Simulation summary

ωB97M-V//ωB97X-D3(BJ) run on gas-phase dissociative ionization e⁻ + SiMe2Ph → SiMe2 + Ph⁺ + 2 e⁻ (remark: not checked against measurements) finished: reaction threshold energy from thermochemistry at 0 K = 11.16 eV